DFT results

am-InGaZnO4, O atom (bonded to 1 Ga and 3 Zn; 3.41 Å from the defect) at interstitial H (charge -1; as a hydroxyl; nearest metals Zn at 2.5 Å, Zn at 2.5 Å, Ga at 2.7 Å, In at 2.9 Å and Ga at 3.0 Å)
functional: DFT-r2SCAN
remark: not checked against measurements; a learned potential made the glass; it may ionize in a larger cell; metals trap two of the electrons, and in HSE06 such forms are almost never as stable as charge +1; without the cell's charged background, about 0.2 eV higher per unit of positive charge; with the core hole its sign may differ
initial-state O 1s binding-energy shift (relative to its element's mean in the defect-free film): -0.01 eV
initial-state O 1s binding-energy shift (relative to the same atom without the defect): 0.03 eV